Computed values

Q: What does r²SCAN+rVV10 give for aluminum vanadate (001) in C2/m?
A: The ionization potential (semilocal DFT) is 7.56 eV and the depth of the conduction band minimum below the vacuum level in semilocal DFT is 4.86 eV.

Q: What does r²SCAN+rVV10 give for sodium telluride (11$\bar{2}$2) in P6$_3$/mmc (against: water)?
A: The ionization potential (semilocal DFT) is 4.90 eV and the depth of the conduction band minimum below the vacuum level in semilocal DFT is 2.63 eV.